First-principles data

Crystal; Symmetry; System; Theory; Principal ¹⁴N hyperfine value (smallest in size) [MHz]; Principal ¹⁴N hyperfine value (middle in size) [MHz]; Principal ¹⁴N hyperfine value (largest in size) [MHz]; Core-polarization part of the isotropic ¹⁴N hyperfine coupling [MHz]
wurtzite gallium nitride; P6₃mc, hexagonal; Mn incorporated on the Ga sublattice (MnGa), charge +1, spin 3/2, about Cs symmetry, nucleus: N with 1 Mn at 1.88 Å and 3 Ga at 2.00 to 2.01 Å, 1.88 Å from the atom with the most spin; HSE06 hybrid DFT; -0.82; -2.30; -8.89; 2.06